Relaxed structures from a DFT study of the gas-phase ligand exchange Ta(CH3O)5 + Si2H6 → TaH(CH3O)4 + CH3OSiH2SiH3

They can include metastable forms and fragments. Learned potentials proposed many of the starting structures.

The products' complex (5 C, 21 H, 5 O, 2 Si and 1 Ta atoms, singlet), relaxed in ωB97X-D3(BJ):
34
pbc="F F F"
Ta 0.696 -0.345 -0.032
C 0.202 -2.334 -2.307
H -0.899 -2.428 -2.345
H 0.643 -3.3 -2.607
H 0.504 -1.558 -3.032
O 0.635 -1.998 -1.014
C 0.942 1.945 -2.192
H 0.59 2.687 -1.453
H 0.308 2.02 -3.093
H 1.976 2.205 -2.48
O 0.891 0.649 -1.669
C 0.722 -0.797 3.057
H 0.501 -1.707 3.642
H 1.808 -0.604 3.095
H 0.197 0.054 3.524
O 0.306 -0.971 1.731
C 3.68 0.379 -0.15
H 4.115 1.243 0.381
H 4.411 -0.447 -0.13
H 3.496 0.66 -1.201
O 2.491 -0.021 0.485
C -2.233 -1.681 0.145
H -1.581 -2.549 -0.012
H -3.186 -1.815 -0.388
H -2.412 -1.561 1.224
O -1.555 -0.526 -0.372
Si -2.313 1.878 1.88
H -1.892 0.828 2.842
H -3.682 2.328 2.271
H -1.397 3.042 1.971
Si -2.326 0.984 -0.264
H -0.125 1.226 0.464
H -1.787 1.875 -1.31
H -3.727 0.636 -0.662
